DFT results

PBE predicts that TiN (titanium mononitride) (+3% [001]/[110] shear strain) has a mean distance to the nearest neighbour of 2.124 Å, a shortest distance from Ti to its first shell of neighbours of 2.124 Å and a longest distance from Ti to its first shell of neighbours of 2.124 Å.
r2SCAN predicts that HfMoN2 (P-3m1) (+2.25% strain along the [1-100] axis, no transverse cell relaxation) has a mean distance to the nearest neighbour of 2.244 Å, a shortest distance from N to its first shell of neighbours of 2.242 Å and a longest distance from N to its first shell of neighbours of 2.255 Å.